We ran MS-PBEl on Cr3 Ni1 (Pm-3n) (under biaxial strain of +1% in the (001) plane) and found that its optical reflectivity at a wavelength of 589 nm is 70.76 %, its refractive index at 589 nm is 3.414, its optical constant k at λ = 589 nm is 5.217, its refractive index at 193 nm is 0.870 and its optical constant k at λ = 193 nm is 2.358.